Calculated properties

Be2Si2AsP3 [C2] by r2SCAN meta-GGA → compression modulus 96 GPa
pyrochlore V2Er2O7 by r2SCAN meta-GGA → compression modulus 219 GPa
Pt2Rh [I4/mmm] by r2SCAN meta-GGA → compression modulus 251 GPa
kyawthuite (bismuth antimonate) [C2/c] by r2SCAN+rVV10 → compression modulus 111 GPa
Ta5Ga3 [I4/mcm] by r2SCAN meta-GGA → compression modulus 199 GPa
Rb3OF [C2/c] by r2SCAN meta-GGA → compression modulus 15 GPa
SnGeS4 [I-4] by r2SCAN+rVV10 → compression modulus 22 GPa
AlTi3N [P4/mbm] by r2SCAN meta-GGA → compression modulus 172 GPa
strontium orthoborate [R-3c] by r2SCAN+rVV10 → compression modulus 86 GPa
CsNa5Hg3 [Cmcm] by r2SCAN meta-GGA → compression modulus 11 GPa
Ba2TiO4 [I4/mmm] by r2SCAN+rVV10 → compression modulus 120 GPa
In5Mg7 [P4/mmm] by r2SCAN meta-GGA → compression modulus 47 GPa